* C1 N1 Nb1 W1 [P3m1]: PBEsol D_calc 11.92 g cm⁻³, average nearest-neighbor distance ⟨d_NN⟩ 2.194 Å, lattice parameter along the a axis 2.901 Å, lattice parameter c 5.786 Å, average distance from the W site to its 6 nearest neighbors 2.184 Å
* Rb2ClF [P4/mmm]: r2SCAN calculated band gap 5.5 eV
* C3 Hf1 Ta1 W1 [I4mm]: PBEsol (remark: without LO-TO splitting) ω_max(Γ) 678 1/cm
* B2 C1 Ni2 Y1 [I4/mmm], -2% isotropic strain within the (001) plane: PBEsol cell volume per atom 10 Å³ per atom
* Sb1 Sn1 [I4mm]: PBEsol D_calc 6.819 g cm⁻³, average nearest-neighbor distance ⟨d_NN⟩ 2.887 Å, lattice parameter along the a axis 4.214 Å, lattice parameter c 6.595 Å, average distance from the Sb site to its 5 nearest neighbors 2.984 Å; vs observed: Sb1 Sn1 (phase not stated): density 6.94 g/cm³
* As2 B3 Sb1 [I-4m2]: PET-OMAD-S (machine-learned potential) ΔE_f 0.1 eV/atom
* ZrNb2C3 [P-3m1], on the lattice of TaNb2C3: PBEsol average nearest-neighbor distance ⟨d_NN⟩ 2.212 Å, average distance from the Zr site to its 6 nearest neighbors 2.266 Å
* N1 Ru1 Zr2 [P6_3/mmc]: r2SCAN compression modulus 198 GPa